Calculated properties

Calculations on orthorhombic PbGe$_7$ [No. 25] with GFN1-xTB (tight binding) yield a min. optical phonon freq. at Γ (imag. as negative) of 21.66 cm^-1.

With PBEsol, we obtain for Ge4SnSiN8 [R3m] (+1% biaxial strain in the (0001) plane) a calculated direct band gap of 1.450 eV.

Calculations on VAl3O6 [R3] (-1% biaxial strain in the (0001) plane) with PBEsol yield a maximum atom-resolved spin moment of 1.819 μ_B.

With PET-OMat-S (machine-learned potential), we obtain for ZnFeC2O6 [R-3] an elastic stiffness coefficient c$_{44}$ of 36.41 GPa.